(001)-oriented Sc3Se2S surface in Immm, d_slab = 5.7 Å
functional: HISS
remark: doubtful: it includes the strain energy of another functional's geometry
surface energy: 0.73 J/m²

(001)-oriented wolframite-type FeWO4 surface, d_slab = 7.4 Å
functional: BEEF-vdW
remark: doubtful: it includes the strain energy of another functional's geometry
surface energy: 0.91 J/m²

TiGeO4 in I-4m2, (100) surface, 7.4 Å film
functional: MACE-MPA-0 (machine-learned potential)
surface energy: 0.69 J/m²

(10-10)-oriented Rb2LiCrI6 surface in P-3m1, d_slab = 6.8 Å
functional: PBEsol
surface energy: 0.07 J/m²

(010)-oriented V4Cr3 surface in Cm, d_slab = 4.3 Å
functional: r2SCAN+rVV10
surface energy: 3.60 J/m²

(10-10)-oriented In3Sb2 surface in P-3m1, d_slab = 4.2 Å
functional: r2SCAN
surface energy: 0.58 J/m²

(100)-oriented zircon-type CeSiO4 surface, d_slab = 10.5 Å
functional: PBEsol
surface energy: 0.69 J/m²

(100)-oriented ordered Cd0.8Hg0.2Te surface in I-4m2, d_slab = 4.6 Å
functional: MACE-MPA-0 (machine-learned potential)
surface energy: 0.13 J/m²